Within r2SCAN+rVV10 and r2SCAN, InPSeS₃ (P1, no. 1) is found to have a mean energy of the longitudinal polar phonons of 26 meV.